| Crystal | Symmetry | System | Method | Remark | Calculated band gap [eV] | experiment |
|---|---|---|---|---|---|---|
| Bi5SbS4Te5 | P3m1 | biaxial ε∥ = -1%, (0001) plane | SG4 | - | 0.2 | - |
| Ti5Co2 | C2/c | +2% [010] uniaxial strain, lateral dimensions fixed | r²SCAN | - | 0.0 | - |
| Ni4Cu5Sn3 | P3m1 | +1% biaxial strain in the (11-20) plane | HSE | - | 0.0 | - |
| WGeO4 | P-421m | - | GGA-PBEsol | - | 0.0 | - |
| Cu4ZnCdSn2S8 | C2 | +1% biaxial strain in the (001) plane | HSEsol | - | 1.2 | - |
| Sc3CoIn | P63/mmc | - | WC | - | 0.0 | - |
| VSnS2Se2 | C2/m | - | HSE | - | 0.0 | - |
| C6N6O3 | P21/c | - | GGA-PBEsol | - | 3.7 | - |
| AuCu2GaTe4 | Amm2 | - | r2SCAN+SOC | - | 0.0 | - |
| Sc3IrZn2 | I4/mmm | under biaxial strain of +2% in the (001) plane, other dimensions fixed | GGA-PBEsol | - | 0.0 | - |
| ordered Zn0.5Cd0.5Te | P-4m2 | -3% strain applied along the [110] axis | HSE | - | 1.7 | - |
| CaAg2GeS4 | I-42m | -1.5% strain applied along the [001] axis | HSE | - | 1.1 | - |
| B3N2As | R32 | biaxial ε∥ = -2.25%, (0001) plane | HSE | - | 1.7 | - |
| Ta2CrGe3C6 | P3m1 | fixed Ta2TiGe3C6 cell | PBEsol+DMFT | - | 0.0 | - |
| CaZrSiGeO7 | P1 | - | DD-PBE0 | - | 7.6 | - |
| Zr2TaTe6 | C2/m | - | HSE | - | 0.0 | - |
| SnGe2SSe5 | Cm | under biaxial strain of +2.4% in the (001) plane, other dimensions fixed | HSE06+D3 | - | 1.1 | - |
| TiIn | P4/mmm | - | HSE | - | 0.0 | - |
| oxygen difluoride | I41/amd | at 0.5 gigapascals | r2SCAN+D3(BJ) | - | 3.3 | - |
| Na2BaSrB2O6 | Cm | +2% biaxial strain in the (100) plane | r2SCAN+D3(BJ) | - | 4.2 | - |
| Al2CS | I-42d | - | HSEsol | - | 2.4 | - |
| ordered Mg0.4Hg0.4Zn0.2Se | Imm2 | fixed Mg2Cd2ZnSe5 cell | B3LYP | - | 1.9 | - |
| ordered In0.875Ga0.125Se0.5S0.5 | P3m1 | +1.5% strain applied along the [0001] axis | HSE06+D3 | - | 1.5 | - |
| chromium thiochloride | P3m1 | at 4 gigapascals | SCAN0 | - | 3.9 | - |
| CsTcF6 | R-3m | biaxial ε∥ = -3%, (0001) plane | r²SCAN | - | 0.0 | - |
| Cu8Sn | I4/mmm | - | HSE | - | 0.0 | - |
| KNaCdSnS4 | C2 | - | HSE | doubtful: the cells may differ in a second way, such as a distortion that only some of them made, so their differences needn't come from the stated change | 2.3 | - |
| B6P3AsSb2 | P3m1 | - | evGW@r2SCAN | - | 0.9 | - |
| Sc5GaN6 | C2/m | biaxial ε∥ = +3%, (001) plane | evGW0@PBEsol | - | 1.6 | - |
| Mg3Ga2P4 | C2/c | at 6 gigapascals | GGA-PBEsol | - | 0.5 | - |
| bcc argon | - | - | rVV10 | - | 8.3 | Ar (fcc, Fm-3m): band gap = 14.2 eV |
| C6H6INO | P21 | at 0.5 GPa | RS-DDH | - | 5.6 | - |